Calculated properties

elpasolite Cl6Cs2LaLi [Fm-3m], under +2.25% shear between [001] and [110] | r²SCAN | lowest optical phonon at the zone centre (negative if imaginary) 21.93 cm⁻¹ | mean electronic relative permittivity 2.777 | long-wavelength refractive index (mean over directions) 1.666
GeTe2Zn [I4/mcm] | PBE | energy of formation 0.1 eV per atom